First-principles data

Compound & Theory & Remark & Mo–V pair migration energy along [0001] (Ru sites) [eV] & Mo–V pair migration energy along [57̄20] (Ru sites) [eV] & Diffusion barrier of the Mo interstitial or interstitialcy along [0001] [eV] & Diffusion barrier of the Mo interstitial or interstitialcy along [57̄20] [eV] \\
\hline
Mo diffusion along the Σ13 (31-40)[0001] symmetric tilt grain boundary in hcp Ru & PBEsol & the same calculation in r2SCAN missed its lab check & 1.76 & 1.78 & 1.02 & 2.14 \\